Calculations on niobium substituting for germanium (NbGe) in Cu2ZnGeTe4 [No. 121] (1 in 5) with r²SCAN yield a lattice parameter along the a axis of 6.040 Å, a lattice parameter c of 11.98 Å, a doped-site bond distance d_avg, averaged over the 4 nearest neighbours of 2.683 Å and a relative variation of the volume per atom of 0.332 %.

Calculations on Li substituting for Pd in Ba8Pd3Cu [R-3m] (1 in 6) with BLYP (remark: doubtful: it includes the strain energy of another functional's geometry) yield an energy of substitution of 2.49 eV.

Calculations on Zr4NiGa [P4/mcc] with MS-B86bl yield a near-Fermi-level density of states (DOS, window half-width ≈ 0.4 eV) of 1.230 states/eV per atom.

With HSE06, we obtain for La2Sc2Bi2P (100) [No. 139] (9.7 Å film) an electron work function of 3.16 eV.

Calculations on the neutral sulfur vacancy (VS) (next to 3 Sn) in TaSn3S4Se4 [No. 10] (24-atom cell) with rVV10 yield a near-Fermi-level density of states (DOS, window half-width ≈ 0.4 eV) of 0.348 states/eV per atom.

Calculations on a (10-11) film of Ta2W3Mo2 (about 11 Å thick (on the ordered crystal's own axes)) with LDA yield a near-Fermi-level density of states (DOS, window half-width ≈ 0.2 eV) of 0.723 states/eV per atom.

With LDA, we obtain for the neutral calcium vacancy (VCa) in Ca2Mg5Y [No. 139] (32-atom cell) a near-Fermi-level density of states (DOS, window half-width ≈ 0.4 eV) of 0.706 states/eV per atom.

Calculations on gallium substituting for germanium (GaGe) in Sr2GeO4 [No. 70] (1 in 4) with vdW-DF2 yield a net spin magnetic moment per cell of 1 μB and a maximum local spin moment of 0.145 μB.

With PET-OMat-S (machine-learned potential), we obtain for manganese substituting for molybdenum (MnMo) in ZrMoZn4 [No. 216] (1 in 4) an energy of substitution of 0.02 eV.

Calculations on Ti3B2 [No. 127] with AM05 yield a near-Fermi-level density of states (DOS, window half-width ≈ 0.4 eV) of 0.973 states/eV per atom.

Calculations on Pd3PtIn4 [No. 229] with HSE06 yield a volume of 17.5 Å^3/atom.

With GGA-PBEsol, we obtain for CaCo2BP [I4mm] a near-Fermi-level density of states (DOS, window half-width ≈ 0.4 eV) of 0.439 states/eV per atom.